Calculations on Rb2SbSeCl5 in I4mm with TPSSh yield a calculated band gap E_g of 1.09 eV.

With WC, we obtain for ordered Sn0.5Ge0.5As in I-42d a calculated band gap E_g of 0.00 eV.